Compound	Symmetry	Case	Theory	Formation energy (EF = Eg/2) [eV]
ZnTe	F-43m	Te vacancy, in the growth that favours it most	r2SCAN+rVV10 with HSE06 band edges	2.47